Computed values

## K2SbNbO6 in P4/mmm, -0.8% biaxial strain in the (001) plane
WC results
computed lowest direct bandgap: 1.196 eV

## Mg2YNbO6 in Cc
PBE results
volume: 13.3 Å^3/atom

## hexagonal GeSb4Te7 in P-3m1
PBEsol results
remark: doubtful: the gap is so narrow that the bands may be crossed or inverted
computed lowest direct bandgap: 0.084 eV

## GaP in R-3m, -1.5% biaxial strain in the (0001) plane
PBEsol results
unit cell dimension a: 3.770 Å
c lattice constant: 19.16 Å
density: 4.253 g/cm3
mean distance to the closest neighbouring atom: 2.272 Å
shortest Ga–neighbor distance in the first coordination shell: 2.345 Å
maximum distance from Ga to its first-shell neighbors: 2.444 Å
experiment: unstrained GaP (cubic -43m, F-43m): density 4130 kg/m³

## TiNb2CN2 in Imm2, +0.75% uniaxial strain along [001]
PET-OMAD-S (machine-learned potential) results
volume: 10.4 Å^3/atom

## K4SrSe2F2 in P4/mmm, +2.4% uniaxial strain along [001]
PBE+D3(BJ) results
mean transverse normal strain: -0.004 %

## Sr2HfNbO6 in P4/mmm, at 6 GPa
r2SCAN results
volume: 13.2 Å^3/atom

## Cs2AgAsBr6 in P4/mmm
WC results
electronic density of states near the Fermi level (within about 0.2 eV): 0.134 states/eV per atom